Within DD-RSH-CAM, the barium vacancy in orthorhombic BaCa₂(CO₃)₂F₂ (#63) is found to have a (-/0) thermodynamic transition level above the valence band edge of 2.21 eV, a (-/0) thermodynamic transition level below the conduction band edge of 7.72 eV, a (2-/-) thermodynamic transition level above the valence band edge of 2.93 eV and a (2-/-) thermodynamic transition level below the conduction band edge of 7.01 eV. Within DFT-r2SCAN, a (011̄2)-oriented surface of rhombohedral HoAl₃(BO₃)₄ (#155) (top layer O, then HoBO (out of HoAlB₂O₂) and O and, on the other side, top layer O, then AlBO (out of HoAlB₂O₂), O and O) is found to have a mean specific surface energy of 1.30 J/m^2, a height of occupied surface states above the valence-band maximum (VBM) of 0.97 eV, a surface LUMO depth below the bulk conduction band minimum of 0.67 eV and a directionally averaged mean tensile surface stress f of 1.1 N/m. Within DFT-r2SCAN, a dilute Mo solute in Fe5Si3 (P63/mcm) (remark: it replaces Fe) is found to have a solution energy at the solubility limit of 0.49 eV, a volume change ΔV of 4.2 Å³ per solute atom and an impurity moment μ_imp of 0.2 Bohr magnetons. Within DFT-r2SCAN, a neutral W vacancy in W3Mo (Fm-3m) (site 8c at 0.25 0.25 0.25, W-rich) is found to have a formation energy of 3.41 eV.